With r2SCAN meta-GGA, we obtain for an O atom (bonded to 2 In and 2 Ga at 1.91 to 2.42 Å) in low-density amorphous InGaZnO₄ (5.24 g/cm³) (defect-free, quenched sample 5) (remark: such values missed their lab check; a learned potential made the glass) a ¹⁷O NMR quadrupolar coupling parameter C_Q of 3.49 MHz and an EFG tensor asymmetry of 0.72.
With r2SCAN meta-GGA, we obtain for a lead-for-strontium substitution in cubic strontium titanium trioxide a Bader charge of the Pb atom in charge state 0 of 1.44 e.
Calculations on gaseous ZrCl2I (name: dichloroiodozirconium) with CCSD(T)//ωB97X-D3(BJ) (remark: not checked against measurements; probably a little low, as the bonds to iodine come out too short) yield a vertical electron affinity (VEA) of 1.36 eV.
Calculations on a free-standing 0.96 nm diameter [0001] nanowire of Pd2Si (space group P-62m) (18 atoms per repeat, as Pd12Si6, 300 K, current along the wire, by projection on atomic spheres) with r2SCAN meta-GGA yield a ballistic conductance projected onto the under-coordinated atoms, normalised to the total of 70.0 %.
With r2SCAN+rVV10, we obtain for hydroxylated rutile SnO2(110), with 4.7 terminal OH and 4.7 bridging OH per nm², after adsorbing 4.7 HF per nm² (1.29 nm² cell) (remark: sensitive to the slab's thickness) a mean Bader charge before modification of surface Sn bonded to 1 F of the added atoms of 2.60 e, a post-modification mean Bader charge of surface Sn bound to 1 added F of 2.66 e, a pre-modification average Sn–O back-bond distance (bonds that remain unbroken) at surface Sn sites that bind 1 added F of 2.078 angstrom and a mean Sn–O back-bond length after modification, intact back bonds of surface Sn bonded to 1 added F of 2.067 angstrom.
Calculations on the gas-phase reaction Zr(CH2Ph)Cl3 → ZrCl3 + CH2Ph with a collision-limit estimate on PBE0-D3(BJ) (remark: not checked against measurements) yield an upper-bound log10 k(p→∞) at 200 °C, with k in s⁻¹ of -9.1, an upper-bound log10 k(p→∞) at 300 °C, with k in s⁻¹ of -4.1 and an upper-bound log10 k(p→∞) at 400 °C, with k in s⁻¹ of -0.7.
Calculations on the reaction Hacac → acac* + H* (by O-H scission, opening one of the surface's Si-Si bonds; Hacac = acetylacetone (enol)) on H/Si(100)-(2×1) at one H per dimer atom (1.18 nm² cell) with HSE06-D3(BJ)//r2SCAN+rVV10 (remark: not checked against measurements) yield a reaction energy to the adsorbed products relative to the separated reactants (annealed surface) of -0.49 eV.
Calculations on off-center O on the Pt site in platinum dialuminide (PtAl₂) (space group Fm-3m, cubic) with GGA-PBEsol (remark: not checked against measurements) yield a formation energy relative to the most stable O site in the extreme Pt-rich limit, where a native defect has zero formation energy of 0.00 eV, a formation energy relative to the most stable O site in the extreme Al-rich limit, where a native defect has zero formation energy of 0.00 eV and an E_f − E_f,min for O sites at mid-range chemical potentials of 0.00 eV.
With r2SCAN meta-GGA, we obtain for nitrogen on the gallium site in gallium mononitride (GaN) (charge +1, C3v symmetry, local vibrational mode: the 2nd highest of 5, mainly a stretch of N-N, degenerate, in a phonon gap) (remark: its lab check passed, but had no case like this) an ω_harm of 512 cm-1, a localised-mode wavenumber in the harmonic approximation for ¹⁵N rather than ¹⁴N on the defect's N site of 509 cm-1 and a harmonic frequency with ¹⁵N substituted for ¹⁴N at an N site 1.51 Å from the defect N atom of 506 cm-1.
With G0W0@r2SCAN + r2SCAN+rVV10 relaxation energies, we obtain for a carbon-for-arsenic substitution in monoclinic diarsenic tritelluride (on the 4i site with 3 Te neighbours at a mean 2.67 Å) (remark: a lower state may be missing; spin-orbit coupling matters here, and is left out; a charge may not be stable; not converged with the cell's size; not checked against measurements) an acceptor ionization energy (-1/0) of 0.67 eV.
Calculations on a Ge dangling bond (backed by three Ge) near the interface of GeO2 on Ge(001) (0.9 Å into the Ge from interface 1, total charge 0, reaction: Ge-H + H2O → Ge-OH + H2) with r2SCAN meta-GGA (remark: one path at one site in one model; the products have a lower arrangement; not checked against measurements) yield an E_final − [E(isolated neutral passivated site) + E(H₂O, gas)] of 0.85 eV.
With DD-r2SCAN, we obtain for a tantalum-for-hafnium substitution in ferroelectric orthorhombic hafnium(IV) oxide (net spin 1 μB at charge 0 and 2 μB at charge -1) (remark: such values missed their lab check) a vertical optical emission energy, conduction band to defect, charge 0 before capture of 0.50 eV, a vertical optical transition energy for electron ionization at q = -1 of 2.31 eV, a classical (Franck-Condon) emission energy for radiative hole capture at charge -1 of 4.57 eV and a vertical optical ionization energy, hole to the valence band, initial charge state 0 of 6.37 eV.
Calculations on wurtzite GaN:Mg (6.25% of cation sites) with compensating N vacancies (2.08% of N sites) (stress-free, one quasi-random Ga45Mg3N47 cell) with DFT-LDA (remark: not checked against measurements) yield a lattice parameter a of 3.172 angstrom and a lattice parameter c of 5.153 angstrom.
With rev-vdW-DF2, we obtain for the reaction HCl* + O* → OH* + Cl* on Si-terminated MnP-type RhSi(011) (axes b < a < c) (remark: this method missed its lab check) a reaction barrier referenced to the separately adsorbed reactants of 0.04 eV.
Calculations on one N2 molecule in organosilicate glass (SiCOH) with 25% of its bridges as Si-CH₂-Si (Si₃₂C₁₆O₄₈H₃₂ model) (at one cell's lowest site, centred 2.7 Å from the nearest atom of the undisturbed glass, closest contact N to H 2.58 Å, at rest) with r2SCAN+rVV10 (remark: the glass is a bond-switching model) yield a harmonic vibrational frequency of the guest's highest mode with the glass atoms frozen of 2490 cm-1, a 2nd largest harmonic wavenumber of the guest species with the host immobilized of 110 cm-1, a 3rd highest harmonic eigenfrequency of the guest with the glass immobilised of 90 cm-1, an ω_harm of the guest (4th highest mode, fixed host) of 80 cm-1, an ω_harm of the guest (5th highest mode, fixed host) of 70 cm-1 and an ω_harm of the guest (6th highest mode, fixed host) of 50 cm-1.
With CCSD(T)//ωB97X-D3(BJ), we obtain for the TiF₂(OH) + F⁺ + 2e⁻ channel in the electron ionization of gas-phase TiF₃(OH) (remark: not checked against measurements) a thermochemical threshold at 0 K of 23.10 eV.